First-principles data

Formula, Space group, Case, Theory, Remark, Result
the reaction CH3CH(CH3)CH3* → CH3C(CH3)CH3* + H* on Ru(0001), -, -, harmonic transition-state theory on rev-vdW-DF2, this method missed its lab check on barriers, "log10(k1/s⁻¹), forward step, T = 200 °C 5.5; log10(k1/s⁻¹), forward step, T = 300 °C 6.8; log10(k1/s⁻¹), forward step, T = 400 °C 7.6; log₁₀(k_−1/s⁻¹), reverse step, per site with θ = 1 for each reacting adsorbate, T = 300 °C 6.7; log10 of the probability of reaction per surface impingement from the gas at 300 °C -4.0"
reaction Ir(acac)(CO)2* → Ir(CO)2* + acac* on Al/Ir-terminated IrAl(110), -, acac: acetylacetonate, harmonic transition-state theory on rev-vdW-DF2, this method missed its lab check on barriers; DFT didn't follow the whole path, "log10(k1/s⁻¹), forward step, T = 200 °C 1.7; log10(k1/s⁻¹), forward step, T = 300 °C 3.4; log10(k1/s⁻¹), forward step, T = 400 °C 4.6; log₁₀(k_−1/s⁻¹), reverse step, per site with θ = 1 for each reacting adsorbate, T = 300 °C -1.2; log10 of the probability of reaction per surface impingement from the gas at 300 °C 0.0"
bare TiN(100), -, "Cl atom (bonded to Ti, and to Ti of the surface; one of 4 alike) of intact adsorbed TiCl4, coverage 0.86 per nm²", RPBE ΔSCF on r2SCAN+rVV10 geometries, not checked against measurements, Cl 2p3/2 core-electron binding energy shift (ΔCEBE) relative to Cl bound to Ti in an isolated TiCl4 molecule once the adsorbate-free substrate's work function is added -4.16 eV
"lanthanum–titanium co-doped tetragonal ZrO2 (P42/nmc), on 6.25% and 3.12% of cation sites respectively, with 1.56% of O sites vacant as compensation", -, "fully relaxed, single Zr29La2TiO63 SQS", r2SCAN+rVV10, -, mean Bader net atomic charge on lanthanum 2.15 e; mean Bader net atomic charge on zirconium 2.69 e; mean Bader net atomic charge on titanium 2.31 e; mean Bader net atomic charge on oxygen -1.34 e
Ta segregated at the Σ9 (221)[1-10] symmetric tilt grain boundary in bcc Mo, -, "substituted for the most compressed Mo atom, one solute atom per 0.89 nm² of grain boundary", r2SCAN, this method missed its lab check, segregation energy relative to a substitutional site in bulk Mo (negative = favorable segregation) 0.70 eV
B solute at the Σ9 (221)[1-10] STGB in fcc Cu, -, "at interstitial sites, 2.61 atoms nm⁻² of solute", LAK + Landauer transport, the same calculation in r2SCAN missed its lab check on pure metals' clean boundaries; may not be converged, ΔγGB (specific resistance change from the clean GB) 0.018 fΩ m²; specific resistance 0.273 fΩ m²; average reflection probability R 23.7 %; G/A (Landauer) 0.8682 ×10¹⁵ S/m²
tetragonal Ni12P5, -, structure optimized with r2SCAN, LAK, -, "ρλ along the a axis at constant λ 18.7 ×10⁻¹⁶ Ω m²; ρλ along the c axis at constant λ 11.3 ×10⁻¹⁶ Ω m²; resistivity times electron mean free path (same λ for all states, from the directional mean of the conductivity) 15.4 ×10⁻¹⁶ Ω m²"
alpha-alumina, R-3c, "(H(i) + Si(Al)) complex, most stable geometry for each charge state", DD-r2SCAN, not checked against measurements, (0/-) CTL above the VBM 7.65 eV; pressure coefficient of ε(0/-1) − EV 24 meV/GPa; rate of change with pressure of EC − ET for the (0/-1) level 26 meV/GPa
"(Mg, Hf)-codoped w-GaN with Mg on 16.7% and Hf on 16.7% of cation sites", -, "fully relaxed, single Ga32Mg8Hf8N48 SQS", HSE06, not checked against measurements, longitudinal acoustic velocity along c (open circuit) 6.55 km s⁻¹
clean Si0.5Ge0.5(001)-(2×1) strained to Si (−2.0%), -, "reaction SiH4(g) → SiH3* + H* (dissociative adsorption; SiH3 goes to the Si atom and H to the Ge atom) at the two atoms of one dimer (bare Si and bare Ge), periodic surface cell, 2.36 nm²", transition-state theory on r2SCAN+rVV10, this method missed its lab check on barriers; one random arrangement of the alloy, "log10 of the surface reaction rate constant in s⁻¹, starting from the adsorbed state, at 800 °C 9.9"
amorphous oxide of In and Ga in the atomic ratio 1:2, -, "O atom (bonded to 2 In and 2 Ga; 3.10 Å from the defect) at an O vacancy (charge +2; the missing O was bonded to 2 In and 1 Ga; nearest metals Ga at 2.1 Å, In at 2.4 Å, In at 2.7 Å, Ga at 3.0 Å and Ga at 3.4 Å)", r2SCAN, such values missed their lab check; a learned potential made the glass, C_Q (e²qQ/h) of ¹⁷O -2.21 MHz; EFG asymmetry parameter η 0.36
single F atom on a freestanding h-BN monolayer with one B vacancy, -, -, r2SCAN+rVV10, barely checked against measurements; a lower state that displaces an atom of the sheet isn't counted, "binding energy at the most stable site (relative to the free atom, positive if bound) 2.89 eV; energy relative to ½ F2 (at its deepest site) -2.04 eV; energy relative to an adatom on the pristine sheet (at its deepest site) -1.26 eV"
amorphous oxide of In and Zn in the atomic ratio 1:1, -, "O atom (bonded to 1 In and 3 Zn; 3.65 Å from the defect) at interstitial H (charge +1; as a hydroxyl; nearest metals Zn at 2.3 Å, Zn at 2.5 Å, In at 2.7 Å, Zn at 2.7 Å and In at 2.9 Å)", r2SCAN, "not checked against measurements; a learned potential made the glass; includes a lasting rearrangement of the glass; without the cell's charged background, about 0.2 eV higher per unit of positive charge; with the core hole its sign may differ", "initial-state ΔBE(O 1s) vs. the O mean in the defect-free film 0.13 eV; initial-state contribution to the O 1s binding energy shift, referenced to the same atom with no defect present 0.05 eV"
(101) surface of α-cristobalite SiO2 with a single-silanol density of 4.9 nm⁻², -, "N atom (in C7H20HfN3; bonded to 2 C and Hf; one of 2 alike) of the adsorbed product of the step O-Hf(NEtMe)3* + MeNH2 → O-Hf(NHMe)(NEtMe)2* + HNEtMe (earlier: Hf(NEtMe)4 binds at O-H and loses NEtMe as HNEtMe), 0.61 nm⁻² coverage", r2SCAN+rVV10, the product may have lower forms, smallest bond length d(N–C) 1.45 Å; longest N–C bond 1.46 Å; bonded N–Hf distance 2.02 Å; z − z(top heavy atom of the adsorbate-free surface) 2.6 Å
"one K atom on free-standing monolayer 1T-PtS2 with two S vacancies, one in each face and as close as they can be", -, "where it lands, in a periodic sheet of 46 atoms", r2SCAN+rVV10, -, highest occupied molecular orbital (HOMO) energy with respect to the vacuum on the atom's side of the sheet -4.69 eV; energy of the lowest unoccupied state referenced to the atom-side vacuum level -4.12 eV
Hf0.75Zr0.25O2 (Pca2₁), -, "unstressed, one Hf24Zr8O64 special quasi-random structure, single-domain, long axis labelled 1, positive 3 along the polarization relative to the fluorite parent phase", r2SCAN+rVV10, not checked against measurements, e33 -1.46 C m⁻²; e31 -1.58 C m⁻²; e32 -1.54 C m⁻²; e15 -0.24 C m⁻²; e24 0.66 C m⁻²